Calculated properties

Cs2SnCl6 (cesium hexachlorostannate) (#164), (10-10)-oriented surface, slab thickness = 6.2 Å
functional: r2SCAN
electron affinity: 3.10 eV

LiAuS2 (#12), (110)-oriented surface, slab thickness = 12.6 Å
functional: HSEsol
electron affinity: 4.44 eV

InNbO4 (indium niobate) (#12), (110)-oriented surface, slab thickness = 11.1 Å
functional: HISS
electron affinity: 2.84 eV

Na2CrO4 (sodium chromate) (#121), (100)-oriented surface, slab thickness = 11.0 Å
functional: HSE06
electron affinity: 3.32 eV

EuFCl (#129), (100)-oriented surface, slab thickness = 4.0 Å
functional: r2SCAN
electron affinity: 2.06 eV

ZnO (zinc oxide) (#87), (110)-oriented surface, slab thickness = 5.8 Å
functional: r2SCAN
electron affinity: 3.88 eV
expt.: ZnO (phase not stated): electron affinity = 4.1 eV (from conduction band level)

Ba2ThAg2Se5 (#12), (100)-oriented surface, slab thickness = 19.0 Å
functional: PBEsol
electron affinity: 3.35 eV

RbKSc2As2O (#107), (100)-oriented surface, slab thickness = 4.3 Å
functional: HSE12s
electron affinity: 1.37 eV

Cd2HgS3 (Cmc21), (100) surface, 18.6 Å film
functional: HSE06
electron affinity: 4.40 eV

HgZnTe2 (I-42d), (110) surface, 8.9 Å film
functional: MS-B86bl
electron affinity: 3.78 eV

CdI2 (cadmium iodide), two-dimensional structure
functional: PBEsol
electron affinity: 3.83 eV

KHgSe (#12), (001)-oriented surface, slab thickness = 21.7 Å
functional: HSE06@PBE
electron affinity: 2.29 eV

CsRbCaCl4 (#107), (100)-oriented surface, slab thickness = 5.3 Å
functional: GAM
electron affinity: 1.41 eV

BaLaNO (#29), (100)-oriented surface, slab thickness = 3.7 Å
functional: r2SCAN+D3(BJ)
electron affinity: 1.04 eV

CaGa2SiN4 (#121), (100)-oriented surface, slab thickness = 4.9 Å
functional: r2SCAN
electron affinity: 4.46 eV

Mg3SSe2 (#9), (010)-oriented surface, slab thickness = 18.6 Å
functional: r2SCAN
electron affinity: 2.95 eV

CsCl2 (#12), (010)-oriented surface, slab thickness = 4.7 Å
functional: HSE06
electron affinity: 3.33 eV

CaPb2Br6, two-dimensional structure
functional: N12
electron affinity: 3.63 eV

FrPbBi (#44), (010)-oriented surface, slab thickness = 14.3 Å
functional: PBEsol
electron affinity: 3.17 eV

PbSnS2 (#59), (010)-oriented surface, slab thickness = 11.7 Å
functional: WC
electron affinity: 3.38 eV

InGaSTe (#160), two-dimensional structure, 3-layer
functional: r2SCAN+D3(BJ)
remark: doubtful
electron affinity: 5.43 eV

LaInPo2 (Amm2), (110) surface, 9.7 Å film
functional: HSE06
electron affinity: 3.16 eV

BaCrO4 (I41/amd), (100) surface, 11.7 Å film
functional: HSE06
electron affinity: 3.86 eV

Ag2CdI4 (silver cadmium iodide) (#121), (101)-oriented surface, slab thickness = 11.3 Å
functional: LDA
electron affinity: 4.11 eV